Calculated properties

crystal  system  functional  remark  result
p(2×2) asymmetric-dimer reconstruction of clean Ge(100)  N atom (in C8H24N4Ta; bonded to 2 C and Ta, and to Ge of the surface) of the adsorbed product of the step Ta(NMe2)5 → Ta(NMe2)4* + NMe2*, θ = 0.78 nm⁻²  HSE06 ΔSCF on r2SCAN+rVV10 geometries  not checked against measurements; the product may have lower forms  shift of the N 1s binding energy relative to N bonded to 2 C and Ta in gaseous Ta(NMe2)5, mean over 5 alike atoms 1.41 eV
fluorinated monoclinic HfO2(-111), with 18.3 F per nm²  N atom (bonded to 2 C and Zr; one of 2 alike) of intact adsorbed Zr(NMe2)4, coverage 0.76 per nm²  r2SCAN ΔSCF on r2SCAN+rVV10 geometries  not checked against measurements; the surface is metastable, as it has a lower form; a bond of the surface opens  core-level shift (CLS) of N 1s relative to N with 2 C and one Zr as bonded neighbours in the isolated Zr(NMe2)4 molecule 1.55 eV; N 1s initial-state CLS (vs. N bonded to 2 C and Zr in gas-phase TDMAZr) 2.49 eV; final-state (screening) part of the N 1s shift relative to N bonded to 2 C and Zr in gaseous Zr(NMe2)4 -0.94 eV